First-principles data

| crystal | space group | system | functional | remark | result |
|---|---|---|---|---|---|
| wurtzite-derived Mg₂PN₃ | - | substitutional iron impurity at the phosphorus site (Fe_P), substitution level 1/6 | PET-OMat-S (machine-learned potential) | - | substitution energy 3.99 eV |
| MnN₂Cl₂ | C2/m | neutral nitrogen vacancy defect (Vac_N), cell size N_atoms = 35 | DFT-LDA | not the ground state | net spin moment of the cell 38 μB; largest spin moment on one atom 4.519 μB |
| SrGeS₃ | Pm3̄m | - | r2SCAN meta-GGA | - | bulk modulus 68 GPa |
| iridium(IV) oxide | P4₂/mnm | - | r²SCAN+rVV10 | - | density of states within about 0.4 eV of the Fermi level 0.457 states/eV per atom |
| HfNb₂CN₂ | I4mm | - | DFT (PBEsol) | - | density of states within about 0.4 eV of the Fermi level 0.306 states/eV per atom |
| LaSc2BiO6 | Pmm2 | Pb substituting for Bi, 1 in 4 | DFT (PBEsol) | - | substitution energy 1.54 eV |
| intermetallic HfNiGa | P6̄2m | substitutional lithium impurity at the gallium site (Li_Ga), substitution level 1/9 | optB88-vdW | - | density of states within about 0.4 eV of the Fermi level 0.490 states/eV per atom |
| sodium indium phosphide Na₃InP₂ | P2₁/c | - | DFT-LDA | doubtful: it includes the strain energy of another functional's geometry | energy of formation -0.41 eV/atom |